Calculated properties

* SrPbHgO2Cl2 (space group Cm): DFT (r2SCAN) mean atomic volume 22 Å³ per atom
* Na2LiAu3C6 (space group R32): DFT (LDA) mean atomic volume 18 Å³ per atom